DFT results

Q: What does optB88-vdW//rev-vdW-DF2 give for cleavage of Si2H6* to 2 SiH3* on Si-terminated NiSi2(111) at 5.2 CH2CHCH2 nm⁻² precoverage (cell cross-section 1.15 nm^2) (remark: the same calculation in rev-vdW-DF2 missed its lab check on clean surfaces' barriers; the surface itself rearranges; the layer rearranges into a lower form than its reference; the layer has a lower arrangement that the search missed; counts from the reactant's rearranged layer; the search may have missed a lower arrangement of the layer; no saddle, and the path may rise further)?
A: The energy of the proposed path's top above the adsorbed reactant is 2.90 eV.

Q: What does RPBE at r2SCAN's lattice give for the Be(Ga)-Te(Sb) associate in zinc-blende GaSb (charge 0, C3v symmetry, local vibrational mode: the highest of 2, 2-fold degenerate)?
A: The harmonic wavenumber (64-site cell, one k-point) is 469 cm-1.

Task: estimate the r2SCAN+rVV10 result for a free-standing (110) film of 2 cation layers cut from rutile (P42/mnm) SnO2 (bare) (remark: not checked against measurements).
Answer: mean bond length in cation layer 1 (counted from the surface, mean of both faces) 2.055 Å

Task: estimate the HSE06 result for missing oxygen atom in amorphous In-Zn oxide with an In-to-Zn atomic ratio of 5:1 (mean value for 7 oxygen sites, each 4-fold coordinated by indium) (remark: a learned potential made the glass; not checked against measurements).
Answer: lowest single-hop barrier (charge +2, the vacancy moves) 0.58 eV

Task: estimate the optB88-vdW//rev-vdW-DF2 result for H2O(ads) → OH(ads) + H(ads) on Ru(0001) with 1.3 nm⁻² of preadsorbed 2,3-dimethylbutadiene (1.59 nm² cell, dmbd: 2,3-dimethylbutadiene) (remark: the same calculation in rev-vdW-DF2 missed its lab check on clean surfaces' barriers).
Answer: activation barrier from the adsorbed reactant 0.78 eV and reverse activation barrier from the separately adsorbed products 1.15 eV

Q: What does r2SCAN+rVV10 give for a gain peak (mostly the antisymmetric deformation of CH3 bonded to C) in the infrared difference spectrum (after less before, reacting groups only, field normal to the surface, 20 cm-1 line width) of the step O-H* + SiMe3(OEt) → O-SiMe2(OEt)* + CH4 on α-cristobalite SiO2(101) surface with 4.9 single silanol groups per nm² (supercell cross-section 1.6 nm²) (remark: such values missed their lab check in r2SCAN+rVV10; the product may have lower forms)?
A: The harmonic wavenumber is 1479 cm-1.

Q: What does r2SCAN with semicore states give for a Zn atom (bonded to 4 O at 1.92 to 2.10 Å) in indium zinc oxide (amorphous, 1 In per 2 Zn) (pristine, quenched model 5) (remark: such values missed their lab check; a learned potential made the glass)?
A: The quadrupole coupling C_Q of ⁶⁷Zn is 16.0 MHz.

Q: What does r²SCAN give for P21/c monoclinic Hf0.5Zr0.5O2 with cation-site La (3.12%) and anion-site H (1.56%) (σ = 0, single SQS configuration, Zr16Hf15LaO63H) (remark: not checked against measurements)?
A: The shortest edge of the pseudocubic cell is 5.153 Å, the middle edge of the pseudocubic cell is 5.216 Å and the longest edge of the pseudocubic cell is 5.323 Å.

Q: What does r2SCAN+rVV10 give for the Co monomer on Cu(100) with a quarter of the first-layer atoms replaced by Pd (remark: not checked against measurements; the added element's arrangement is assumed)?
A: The hopping diffusion barrier in the easiest direction is 0.643 eV and the barrier for exchange with a surface atom is 0.916 eV.

Task: estimate the r2SCAN+rVV10 on r2SCAN geometries result for an extra Rh atom in amorphous sp²-bonded BN (+2 charge state, Fermi level at the middle of the gap, averaged over supercells using the most stable site in each) (remark: not checked against measurements; the glass is a bond-switching model; the glass settled further in some cells).
Answer: solution energy (against bulk Rh) 3.35 eV and solution energy (against a free Rh atom) -2.44 eV

Task: estimate the RPBE on rescaled r2SCAN geometries result for a single O atom inserted into amorphous Hf41Si11N48 (averaged over supercells, no ZPE correction) (remark: not checked against measurements; an unconverged hop may be higher; the glass itself settled at a saddle, which makes this unsure; a most stable site has a host atom moved to another place, and a lower one may have been missed; for H in metallic glasses such barriers are mostly above the measured ones; a learned potential made the glass).
Answer: activation energy of diffusion 2.47 eV

Task: estimate the LAK on r2SCAN geometries result for an In atom (neighbours O at 2.09, 2.11, 2.16, 2.16 and 2.44 Å; nearest metal Ga at 3.24 Å; 2.3 Å from the defect) at an O vacancy with one H 3.4 Å away (charge 0; as H on metal; the missing O was bonded to 2 In and 2 Ga; the metals nearest to the vacant site are In at 2.2 Å, In at 2.3 Å, Zn at 2.4 Å, In at 2.7 Å and Ga at 3.2 Å) in amorphous oxide with a metal composition of In:Ga:Zn = 2:3:1 (remark: not checked against measurements; a learned potential made the glass; the isotropic part lacks core polarization; this form is never the stable one in HSE06).
Answer: isotropic ¹¹⁵In hyperfine coupling 1347 MHz, principal ¹¹⁵In hyperfine value (smallest in size) 1321 MHz, principal ¹¹⁵In hyperfine value (middle in size) 1322 MHz and principal ¹¹⁵In hyperfine value (largest in size) 1398 MHz

Task: estimate the ωB97M-V/SMD//B3LYP-D4 result for Cd–Te bond cleavage in Cd(OH)(H2O)2-TeH (a cluster model of CdTe) by HCl in aqueous solution (extra explicit H2O: 3, etchant: 1 mol/L, preassociated, pathway: metal binds incoming ligand first) (remark: this method missed its lab check; a structure keeps a stray imaginary mode; includes the metal's uptake of water; the metal may hold too few waters).
Answer: electronic energy of the reactant complex relative to the separated reactants -148.6 kJ/mol, electronic energy of the first transition state relative to the separated reactants (Cd-Cl forms) -133.9 kJ/mol, electronic energy of the intermediate relative to the separated reactants (with the bond whole and a new group other than water on the metal) -165.6 kJ/mol, electronic energy of the second transition state relative to the separated reactants (Cd-Te breaks) -102.1 kJ/mol and electronic energy of the product complex relative to the separated reactants -107.9 kJ/mol

Task: estimate the r2SCAN+rVV10 result for a surface Mo atom (bonded to H and 10 Mo, and to Al of the adsorbate; level with the adsorbate-free surface's top heavy atom) beside intact adsorbed AlHMe2 on bare (110)-oriented molybdenum surface (adsorbed at a surface density of 0.89 × 10¹⁴ per cm²) (remark: partly dissociated, with a bond stretched by over 18%; at best metastable, as a reacted form is lower).
Answer: bond length Mo-H 1.82 Å, shortest bond length Mo-Mo 2.68 Å, longest bond length Mo-Mo 3.16 Å and bond length Mo-Al (to the adsorbate) 2.67 Å

Q: What does r²SCAN give for an In atom (neighbours O at 2.08, 2.12, 2.13, 2.19 and 2.28 Å; nearest metal In at 3.29 Å; 4.27 Å from the defect) at an O vacancy with one H 2.6 Å away (charge 0; as H on metal; the missing O was bonded to 3 In and 1 Zn; the metals nearest to the vacant site are In at 1.8 Å, Zn at 1.9 Å, In at 2.2 Å, In at 2.7 Å and In at 3.4 Å) in amorphous In-Zn oxide (In:Zn = 2:1) (remark: a learned potential made the glass; the structure isn't a minimum in HSE06; it may ionize in a larger cell; this form is never the stable one in HSE06)?
A: The net s spin on the atom (in its PAW sphere) is 0.004 electrons, the net p spin on the atom (in its PAW sphere) is 0.001 electrons and the net d spin on the atom (in its PAW sphere) is 0.000 electrons.

Q: What does HSE06 give for interstitial Rh in α-Al2O3 (space group R-3c) (charge 0, spin 1/2, about C1 symmetry, nucleus: Al with 5 O at 1.78 to 2.20 Å and 1 Rh at 2.16 Å, 2.16 Å from the atom with the most spin) (remark: the isotropic part lacks core polarization)?
A: The principal ²⁷Al hyperfine value (smallest in size) is -68.5 MHz, the principal ²⁷Al hyperfine value (middle in size) is -68.5 MHz and the principal ²⁷Al hyperfine value (largest in size) is -72.1 MHz.